Computed values

crystal	system	functional	remark	shift in the O K-edge absorption threshold with respect to the same atom without the defect [eV]	O K-edge NEXAFS centroid shift referenced to the same atom without the defect [eV]
a-InGaZnO4 obtained at a quenching rate of 270 K ps⁻¹	O atom (neighbours Zn at 2.09 Å (which has 4 O), In at 2.11 Å (5 O), In at 2.19 Å (6 O), In at 2.22 Å (5 O); 2.65 Å from the defect) at an O vacancy (charge 0; the missing O was bonded to 2 In and 1 Ga; nearest metals Ga at 1.7 Å, In at 2.0 Å, In at 2.5 Å, Zn at 2.9 Å and In at 3.0 Å)	r2SCAN with half a core hole	such values missed their lab check; a learned potential made the glass	-0.65	-0.32